PBEsol run on wurtzite Al0.75Sc0.25N with Zn on 12.5% of the cation sites and compensating vacancies on 4.17% of the N sites, stress-free, one quasi-random Al30Sc12Zn6N46 cell, single domain (remark: not checked against measurements) finished: piezoelectric constant e33 = 2.54 C/m2, piezoelectric constant e31 = -0.58 C/m2, piezoelectric constant e15 = -0.25 C/m2, e31,f = -2.18 C/m2